compound & case & functional & remark & result \\
\hline
coherent rutile TiO2/GeO2 multilayer with periodic (100) stacking & 2 and 2 cation planes in turn, stress-free, space group Pmn21, the ideal rutile cell's axes & PBEsol on r2SCAN+rVV10 geometries & not checked against measurements & mean Born effective charge of O along a -2.46 e; mean Born effective charge of O along b -2.48 e; mean Born effective charge of O along c -3.03 e \\
anatase TiO2 supercell of 16 formula units with 2 Ti replaced by Gd and 1 O vacancy & energetically preferred among sampled configurations, mechanically free, P1 structure, axes a ≤ b of the anatase parent cell & PBEsol on r2SCAN+rVV10 geometries & not checked against measurements; the anatase cell is probably only metastable & mean Born effective charge of O along a -2.89 e; mean Born effective charge of O along b -3.06 e; mean Born effective charge of O along c -2.67 e \\
perovskite SrHfO3 with 1 Hf vacancy and 2 O vacancies in 8 formula units & lowest arrangement found, stress-free, space group P1, pseudocubic axes a ≤ b ≤ c & PBEsol on r2SCAN+rVV10 geometries & not checked against measurements & mean Born effective charge of O along a -2.53 e; mean Born effective charge of O along b -2.52 e; mean Born effective charge of O along c -2.58 e \\
rutile TiO2 with 1 Ti replaced by Nd and 1 O by F in a supercell of 8 formula units & most stable of the configurations tested, unstressed P1 structure, axes as in ideal rutile with a ≤ b & PBEsol on r2SCAN+rVV10 geometries & not checked against measurements; the rutile cell is partly reconstructed & mean Born effective charge of O along a -2.63 e; mean Born effective charge of O along b -2.62 e; mean Born effective charge of O along c -3.12 e; mean Born effective charge of F along a -1.37 e; mean Born effective charge of F along b -1.27 e; mean Born effective charge of F along c -2.18 e \\
SrTiO3–LaAlO3 perovskite superlattice with (110) orientation & period of 2 + 2 cation planes, relaxed to zero stress, P2/m symmetry, axes apc ≤ bpc & PBEsol on r2SCAN+rVV10 geometries & not checked against measurements & mean Born effective charge of O along a -2.77 e; mean Born effective charge of O along b -2.78 e; mean Born effective charge of O along c -2.82 e \\
CaGeO3 in its perovskite form & orthorhombic Pnma, fully relaxed, pseudocubic setting with a ≤ b ≤ c & PBEsol on r2SCAN+rVV10 geometries & not checked against measurements & mean Born effective charge of O along a -2.28 e; mean Born effective charge of O along b -2.28 e; mean Born effective charge of O along c -2.28 e \\
rutile TiO2 with 1 Pb_Ti and 1 V_O per 8-f.u. cell & stress-free Cm structure, most stable atomic arrangement found, ideal rutile cell setting (a ≤ b) & PBEsol on r2SCAN+rVV10 geometries & not checked against measurements; the rutile cell is partly reconstructed & mean Born effective charge of O along a -2.84 e; mean Born effective charge of O along b -2.84 e; mean Born effective charge of O along c -3.17 e \\
rutile TiO2 with 2 Al_Ti and 1 V_O per 16-f.u. cell & most stable candidate in the search, +2% biaxially strained (001) layer with Cm symmetry, rutile prototype axes with b ≥ a & PBEsol on r2SCAN+rVV10 geometries & not checked against measurements; the rutile cell can't hold a distortion that may lower it & mean Born effective charge of O along a -2.63 e; mean Born effective charge of O along b -2.63 e; mean Born effective charge of O along c -3.43 e \\
rutile-phase TiO2 with 1 substitutional Ge on the Ti sublattice per 8-formula-unit supercell & (101) epi layer, fully strained to MoO2, sp. gr. P1, a, b, c directions of the ideal rutile cell & PBEsol on r2SCAN+rVV10 geometries & not checked against measurements & mean Born effective charge of O along a -2.48 e; mean Born effective charge of O along b -2.63 e; mean Born effective charge of O along c -3.48 e \\
rutile TiO2 with 2 Ga_Ti and 1 V_O per 8-f.u. cell & most stable configuration found, (101)-oriented film pseudomorphic on SnO2, P1 symmetry, axes of the ideal rutile cell & PBEsol on r2SCAN+rVV10 geometries & not checked against measurements; for one orientation of the dopants & mean Born effective charge of O along a -2.45 e; mean Born effective charge of O along b -2.58 e; mean Born effective charge of O along c -3.08 e \\
rutile TiO2 with 2 Al_Ti and 1 V_O per 8-f.u. cell & most stable candidate in the search, -1% biaxially strained (001) layer with Cm symmetry, rutile prototype axes with b ≥ a & PBEsol on r2SCAN+rVV10 geometries & not checked against measurements & mean Born effective charge of O along a -2.58 e; mean Born effective charge of O along b -2.58 e; mean Born effective charge of O along c -3.02 e \\
SrSnO3 in its perovskite form & orthorhombic Pnma, fully relaxed, pseudocubic setting with a ≤ b ≤ c & PBEsol on r2SCAN+rVV10 geometries & not checked against measurements & mean Born effective charge of O along a -2.26 e; mean Born effective charge of O along b -2.28 e; mean Born effective charge of O along c -2.28 e \\
coherent rutile TiO2/GeO2 multilayer with periodic (001) stacking & 1 and 3 cation planes in turn, stress-free, space group Cmmm, the ideal rutile cell's axes a ≤ b & PBEsol on r2SCAN+rVV10 geometries & not checked against measurements & mean Born effective charge of O along a -2.31 e; mean Born effective charge of O along b -2.31 e; mean Born effective charge of O along c -2.58 e \\
LaScO3 in its perovskite form & (111)-oriented film under +2% biaxial strain, space group P21/c, pseudocubic setting with a ≤ b ≤ c & PBEsol on r2SCAN+rVV10 geometries & not checked against measurements & mean Born effective charge of O along a -2.79 e; mean Born effective charge of O along b -2.79 e; mean Born effective charge of O along c -2.65 e \\
Ruddlesden-Popper Ba3Hf2O7 & (001) film at 0% biaxial strain, space group I4/mmm, the ideal Ruddlesden-Popper cell's axes a ≤ b & PBEsol on r2SCAN+rVV10 geometries & not checked against measurements & mean Born effective charge of O along a -2.78 e; mean Born effective charge of O along b -2.78 e; mean Born effective charge of O along c -2.78 e \\
SrTiO3–LaScO3 perovskite superlattice with (111) orientation & period of 3 + 1 cation planes, relaxed to zero stress, space group P1, axes apc ≤ bpc ≤ cpc & PBEsol on r2SCAN+rVV10 geometries & not checked against measurements; its symmetry isn't settled & mean Born effective charge of O along a -2.99 e; mean Born effective charge of O along b -3.03 e; mean Born effective charge of O along c -3.01 e \\
a (110) superlattice of rutile TiO2 and SnO2 & 2 and 2 cation planes in turn, stress-free, space group P-1, the ideal rutile cell's axes a ≤ b & PBEsol on r2SCAN+rVV10 geometries & not checked against measurements & mean Born effective charge of O along a -2.39 e; mean Born effective charge of O along b -2.36 e; mean Born effective charge of O along c -2.87 e \\
Al-substituted rutile TiO2 with interstitial hydrogen (8-f.u. supercell, 1 Al_Ti, 1 H_i) & most stable structure found, P1 symmetry, (110) film epitaxially constrained to SnO2, axes referred to ideal rutile with a ≤ b & PBEsol on r2SCAN+rVV10 geometries & not checked against measurements & mean Born effective charge of O along a -2.68 e; mean Born effective charge of O along b -2.59 e; mean Born effective charge of O along c -2.74 e; mean Born effective charge of H along a 0.73 e; mean Born effective charge of H along b 0.61 e; mean Born effective charge of H along c 0.46 e \\
coherent rutile TiO2/GeO2 multilayer with periodic (001) stacking & layers alternately 2 and 1 cation planes thick, unstressed P21/c cell, parent rutile coordinate system with a ≤ b & PBEsol on r2SCAN+rVV10 geometries & not checked against measurements & mean Born effective charge of O along a -2.77 e; mean Born effective charge of O along b -2.77 e; mean Born effective charge of O along c -3.22 e \\
coherent rutile TiO2/ZrO2 multilayer with periodic (100) stacking & layers 3 and 3 cation planes thick, unstressed P2 cell, in the ideal rutile frame & PBEsol on r2SCAN+rVV10 geometries & not checked against measurements & mean Born effective charge of O along a -2.89 e; mean Born effective charge of O along b -2.92 e; mean Born effective charge of O along c -3.12 e \\
MgO/BeO superlattice (rock salt, (111) orientation) & period of 3 + 1 cation planes, relaxed to zero stress, C2/m, pseudocubic frame with a ≤ b ≤ c & PBEsol on r2SCAN+rVV10 geometries & not checked against measurements; the rock-salt cell is probably only metastable & mean Born effective charge of O along a -1.90 e; mean Born effective charge of O along b -1.95 e; mean Born effective charge of O along c -1.95 e \\
SrTiO3–BaZrO3 perovskite superlattice with (110) orientation & 3 and 1 cation planes in turn, stress-free, space group Pmc21, pseudocubic axes a ≤ b & PBEsol on r2SCAN+rVV10 geometries & not checked against measurements & mean Born effective charge of O along a -3.10 e; mean Born effective charge of O along b -3.10 e; mean Born effective charge of O along c -2.78 e \\
SrTiO3 in its perovskite form & (111) film clamped to the lattice of BaSnO3, space group Cc, pseudocubic axes a ≤ b ≤ c & PBEsol on r2SCAN+rVV10 geometries & not checked against measurements & mean Born effective charge of O along a -2.72 e; mean Born effective charge of O along b -2.76 e; mean Born effective charge of O along c -2.77 e \\
perovskite SrTiO3 with 1 Mg and 2 Nb both substituting for Ti per 8 formula units & minimum-energy configuration among those sampled, fully optimized, P1 symmetry, a ≤ b ≤ c in pseudocubic notation & PBEsol on r2SCAN+rVV10 geometries & not checked against measurements; its symmetry isn't settled & mean Born effective charge of O along a -3.01 e; mean Born effective charge of O along b -3.00 e; mean Born effective charge of O along c -2.97 e \\
perovskite SrTiO3 with 1 La for Sr and 1 Al for Ti in 4 formula units & lowest arrangement found, (001) film at +2% biaxial strain, space group P1, pseudocubic axes a ≤ b & PBEsol on r2SCAN+rVV10 geometries & not checked against measurements; for one orientation of the dopants & mean Born effective charge of O along a -2.89 e; mean Born effective charge of O along b -2.89 e; mean Born effective charge of O along c -2.98 e \\
SrHfO3 in its perovskite form & (110) film, biaxial ε∥ = -2%, SG Pnma, pc axes a ≤ b & PBEsol on r2SCAN+rVV10 geometries & not checked against measurements & mean Born effective charge of O along a -2.74 e; mean Born effective charge of O along b -2.74 e; mean Born effective charge of O along c -2.75 e \\
SrZrO3 in its perovskite form & (111) film at 0% biaxial strain, space group Pnma, pseudocubic axes a ≤ b ≤ c & PBEsol on r2SCAN+rVV10 geometries & not checked against measurements & mean Born effective charge of O along a -2.80 e; mean Born effective charge of O along b -2.82 e; mean Born effective charge of O along c -2.82 e \\
rutile TiO2 with 1 Ti replaced by Al and 1 O by F in a supercell of 8 formula units & most stable structure found, P1 symmetry, (110) film epitaxially constrained to MoO2, axes referred to ideal rutile with a ≤ b & PBEsol on r2SCAN+rVV10 geometries & not checked against measurements & mean Born effective charge of O along a -2.55 e; mean Born effective charge of O along b -2.50 e; mean Born effective charge of O along c -3.31 e; mean Born effective charge of F along a -1.35 e; mean Born effective charge of F along b -1.52 e; mean Born effective charge of F along c -1.76 e \\
anatase cell of 16 TiO2 units with Ga occupying 3 of the Ti sites and 1 of the interstitial sites & energetically preferred among sampled configurations, mechanically free, P1 structure, axes a ≤ b of the anatase parent cell & PBEsol on r2SCAN+rVV10 geometries & not checked against measurements & mean Born effective charge of O along a -2.92 e; mean Born effective charge of O along b -2.91 e; mean Born effective charge of O along c -2.64 e \\
rutile-phase TiO2 with 6 substitutional Hf on the Ti sublattice per 8-formula-unit supercell & stress-free monoclinic Cm structure, one SQS configuration, indexed on the ideal rutile cell with a ≤ b & PBEsol on r2SCAN+rVV10 geometries & not checked against measurements & mean Born effective charge of O along a -2.73 e; mean Born effective charge of O along b -2.73 e; mean Born effective charge of O along c -3.25 e \\
rutile TiO2 with 1 Al for Ti and 1 F for O in 8 formula units & lowest arrangement found, (001) film at +2% biaxial strain, space group Cm, the ideal rutile cell's axes a ≤ b & PBEsol on r2SCAN+rVV10 geometries & not checked against measurements & mean Born effective charge of O along a -2.70 e; mean Born effective charge of O along b -2.70 e; mean Born effective charge of O along c -3.36 e; mean Born effective charge of F along a -1.49 e; mean Born effective charge of F along b -1.49 e; mean Born effective charge of F along c -1.71 e \\
PbTiO3 in its perovskite form & (001)-oriented film under -2% biaxial strain, space group P4mm, pseudocubic setting with a ≤ b & PBEsol on r2SCAN+rVV10 geometries & not checked against measurements & mean Born effective charge of O along a -3.30 e; mean Born effective charge of O along b -3.30 e; mean Born effective charge of O along c -2.93 e \\